[HSE06] Ge4Se3S [P-1], Gd on Ge's site, an ordered alloy, on the 2i site with 1 S + 2 Se neighbours at a mean 2.53 Å: closest gadolinium–sulfur distance, charge state +1 = 2.79 angstrom, gadolinium displacement from the lattice site in the +1 charge state = 0.51 angstrom